First-principles data

α-quartz silicon(IV) oxide [P3_221], C atom occupying an O lattice site next to a C atom occupying an O lattice site (C_O–C_O), global-minimum configuration found for each charge state by DD-r2SCAN (remark: depends on the cell's size; not checked against measurements) => pressure dependence of the (0/-1) level above EV, d(ET − EV)/dP 43 meV/GPa, pressure dependence of the (0/-1) level depth below EC, d(EC − ET)/dP 86 meV/GPa